Computed values

formula, method, D(E) averaged from about 0.4 eV below to about 0.4 eV above E_F [states/eV per atom]
B2 nickel monoaluminide, r2SCAN-L, 0.449